compound & symmetry & case & functional & remark & result \\
\hline
carborundum (SiC) & P6_3mc & substitutional B on the Si site at the (4,4) quadruple Shockley stacking fault on the (0001) plane, 4H crystal, Zhdanov numbers ordered toward the Si face, Q = -1, vs. the same defect on a hexagonal bulk site on the energetically favored side of the polar fault & PBEsol on rescaled r2SCAN geometries (VASP) & not checked against measurements; uncertain by about 0.01 eV from the potential step across the fault & segregation energy E_seg (negative if favourable) in locally hexagonal stacking, 0.9 Å from the fault centre on the anion-face side 0.131 eV; site energy ΔE in a cubic stacking environment, 1.6 Å from the centre of the planar defect towards the cation-terminated face 0.160 eV; site energy ΔE in a cubic stacking environment, 4.1 Å from the centre of the planar defect towards the cation-terminated face 0.109 eV \\
germanium (Ge) & Fd-3m & Al substituting for Ge at an extrinsic stacking fault (ESF) on (111), charge 0, carrier retained (heavily doped case), bulk site taken as zero & HSE06 on r2SCAN geometries (VASP) & not checked against measurements; the cell has little or no gap & segregation energy in a cubic-stacked layer 1.2 Å from the fault centre -0.029 eV; E_seg (hexagonal stacking, 2.0 Å from the fault midplane) -0.027 eV \\